First-principles data

| compound | space group | functional | current spin polarization along the optimal direction [%] | maximal altermagnetic spin-splitting energy [eV] | average altermagnetic spin splitting [eV] |
|---|---|---|---|---|---|
| caesium silver iron chloride | Fm-3m | r2SCAN meta-GGA | 0.0 | 0.00 | 0.000 |